C13H13ClCuN2O3 (space group P-1) by r2SCAN+rVV10 -> net moment 0.0 μB/atom